Computed values

When O vacancy in low-density a-InGaZnO4 (density 5.24 g/cm³) (E_F at CBM, ½O2 as reference state, 168-atom structure no. 3) is calculated with r2SCAN meta-GGA (remark: a learned potential made the glass; not checked against measurements; corrected for the glass's own relaxation), the E_f + E_m (lowest formation energy, long-range migration barrier), q = +2 is 3.47 eV.